Computed values

Formula; System; Functional; Remark; Result
a-SiO₂ with 4.1 surface OH sites per nm²; etch step (*O)3SiF + ClF3(g) → (*O)2SiF2 + *OClF2 (ClF3 breaking the Si-O back bond), Si center, neighbors before reaction F (1.59 Å), O (1.60 Å), O (1.61 Å) and O (1.63 Å), scission of the 1.63 Å bond, 1.45 nm² cell; transition-state theory on rev-vdW-DF2//r2SCAN+rVV10; "r2SCAN+rVV10 missed its lab check on barriers; a lower path may exist; one patch of a glass that a learned potential made; one site of one small amorphous model; the reference surface relaxed to a lower form; the surface is metastable, as it has a lower form"; "log base 10 of the number of barrier crossings per second per open site from the gas at 25 °C and 1 Torr -2.2; log base 10 of the number of barrier crossings per second per open site from the gas at 250 °C and 1 Torr -1.0; log base 10 of the number of barrier crossings per second per open site from the gas at 600 °C and 1 Torr -0.2; log10 of the rate constant in s⁻¹ for reaction from the adsorbed state at 25 °C -0.7; log10 of the rate constant in s⁻¹ for reaction from the adsorbed state at 250 °C 4.8; log10 of the rate constant in s⁻¹ for reaction from the adsorbed state at 600 °C 7.8"
(111) surface of germanium with every outermost atom terminated by a single hydrogen atom; etch step (*Ge)SiH2F + H2O(g) → *GeH + SiH2F(OH)(g) (H2O breaking the last Si-Ge back bond), 1.25 nm² supercell; transition-state theory on r2SCAN+rVV10; this method missed its lab check on barriers; "log base 10 of the number of barrier crossings per second per open site from the gas at 25 °C and 1 Torr -11.5; log base 10 of the number of barrier crossings per second per open site from the gas at 250 °C and 1 Torr -6.0; log base 10 of the number of barrier crossings per second per open site from the gas at 600 °C and 1 Torr -3.0; log10 of the rate constant in s⁻¹ for reaction from the adsorbed state at 25 °C -5.0; log10 of the rate constant in s⁻¹ for reaction from the adsorbed state at 250 °C 2.3"
Si(100)-(2×1), with one H on each dimer atom; etch step (*Si)2(*SiH)SiH + NH3(g) → (*Si)2SiH(NH2) + *SiH2 (NH3 breaking the Si-Si dimer bond), 1.18 nm² cell; transition-state theory on ωB97M-V//r2SCAN+rVV10 with a CCSD(T) cluster correction; r2SCAN+rVV10 missed its lab check on barriers; "log10 of the rate in s⁻¹ at which a free site reacts over the barrier with the gas at 1 Torr, 25 °C -13.3; log10 of the rate in s⁻¹ at which a free site reacts over the barrier with the gas at 1 Torr, 250 °C -6.3; log10 of the rate in s⁻¹ at which a free site reacts over the barrier with the gas at 1 Torr, 600 °C -2.5; log10 of the rate constant (s⁻¹) from the adsorbed state at 25 °C -7.2; log10 of the rate constant (s⁻¹) from the adsorbed state at 250 °C 1.0"
bare Rh(111); etch step CHF3(g) → CHF2 (on 1 Rh) + F (on 1 Rh) (CHF3 breaking its C-F bond), 0.99 nm² cell; transition-state theory on r2SCAN+rVV10; "not checked against measurements; a lower path may exist; r2SCAN+rVV10's magnetism here may be an artefact"; "log10 of the rate in s⁻¹ at which a free site reacts over the barrier with the gas at 1 Torr, 25 °C -23.5; log10 of the rate in s⁻¹ at which a free site reacts over the barrier with the gas at 1 Torr, 250 °C -11.9; log10 of the rate in s⁻¹ at which a free site reacts over the barrier with the gas at 1 Torr, 600 °C -5.4; log10 of the rate constant (s⁻¹) from the adsorbed state at 25 °C -17.9; log10 of the rate constant (s⁻¹) from the adsorbed state at 250 °C -4.5; log10 of the rate constant (s⁻¹) from the adsorbed state at 600 °C 2.7"
clean Si₀.₅Ge₀.₅(001)-(2×1); reaction SiH4(g) → SiH3* + H* (dissociative adsorption) at the two atoms of one dimer (bare Si and bare Si), surface cell area 2.46 nm²; transition-state theory on RPBE//r2SCAN+rVV10; "r2SCAN+rVV10 missed its lab check on barriers; one random arrangement of the alloy"; "decadic logarithm of the rate per available site in 1/s, from the gas phase over the barrier, at 1 Torr and 400 °C -0.5; decadic logarithm of the rate per available site in 1/s, from the gas phase over the barrier, at 1 Torr and 600 °C 0.3; decadic logarithm of the rate per available site in 1/s, from the gas phase over the barrier, at 1 Torr and 800 °C 0.9; decadic logarithm of the rate per available site in 1/s, from the gas phase over the barrier, at 1 Torr and 1000 °C 1.3"
β-phase Si₃N₄ (0001) surface functionalized with NH₂ at 6.0 groups/nm² and NH at 6.0 groups/nm²; "etch step (*N)2(*NH)GeF + H2O(g) → (*N)2GeF(OH)···*NH2 (H2O adding across the Ge-N back bond (to *NH); Ge in place of the reacting Si atom), 1.50 nm² supercell"; transition-state theory on HSE06-D3(BJ)//r2SCAN+rVV10 with a CCSD(T) cluster correction; r2SCAN+rVV10 missed its lab check on barriers; "log base 10 of the number of barrier crossings per second per open site from the gas at 25 °C and 1 Torr -18.1; log base 10 of the number of barrier crossings per second per open site from the gas at 250 °C and 1 Torr -9.6; log base 10 of the number of barrier crossings per second per open site from the gas at 600 °C and 1 Torr -5.0; log10 of the rate constant in s⁻¹ for reaction from the adsorbed state at 25 °C -14.8; log10 of the rate constant in s⁻¹ for reaction from the adsorbed state at 250 °C -3.7; log10 of the rate constant in s⁻¹ for reaction from the adsorbed state at 600 °C 2.1"
Si(001)-(2×1):H with one Sn atom immediately below the reaction site, which is itself not part of the H coverage; reaction SiHCl3(g) → SiHCl2* + Cl* (dissociative adsorption) at the two atoms of one dimer (bare Si and bare Si), surface cell area 2.36 nm²; transition-state theory on HSE06-D3(BJ)//r2SCAN+rVV10; r2SCAN+rVV10 missed its lab check on barriers; "decadic logarithm of the rate per available site in 1/s, from the gas phase over the barrier, at 1 Torr and 400 °C 3.5; decadic logarithm of the rate per available site in 1/s, from the gas phase over the barrier, at 1 Torr and 600 °C 3.0; decadic logarithm of the rate per available site in 1/s, from the gas phase over the barrier, at 1 Torr and 800 °C 2.8; decadic logarithm of the rate per available site in 1/s, from the gas phase over the barrier, at 1 Torr and 1000 °C 2.6; log10 of the rate constant in s⁻¹ from the adsorbed state at 400 °C 10.7; log10 of the rate constant in s⁻¹ from the adsorbed state at 600 °C 10.9"
bare amorphous InGaZnO4; reaction H2 → H* + H* (dissociative adsorption), 1.16 nm² cell; transition-state theory on r2SCAN+rVV10; "this method missed its lab check on barriers; one patch of a glass that a learned potential made"; "decadic logarithm of the rate of passage over the barrier (s⁻¹ per empty site) starting from gas at 1 Torr and 100 °C 3.9; decadic logarithm of the rate of passage over the barrier (s⁻¹ per empty site) starting from gas at 1 Torr and 200 °C 3.8; decadic logarithm of the rate of passage over the barrier (s⁻¹ per empty site) starting from gas at 1 Torr and 300 °C 3.7; decadic logarithm of the rate of passage over the barrier (s⁻¹ per empty site) starting from gas at 1 Torr and 400 °C 3.7; log10 of the rate constant (s⁻¹) for reaction from the adsorbed state at 100 °C 9.4; log10 of the rate constant (s⁻¹) for reaction from the adsorbed state at 200 °C 9.8"